Simulation summary

YGaPb8 (space group Cmmm) | r²SCAN | net spin moment 0.0 μ_B/atom
CuAsTeSe (space group Pnma) | r2SCAN+rVV10 | net spin moment 0.0 μ_B/atom
Mg$_{4}$Ti$_{2}$O$_{5}$N (space group P-3m1, no. 164) | r²SCAN | net spin moment 0.0 μ_B/atom
Pa3Rh3Sb4 (space group R3m) | r²SCAN | net spin moment 0.0 μ_B/atom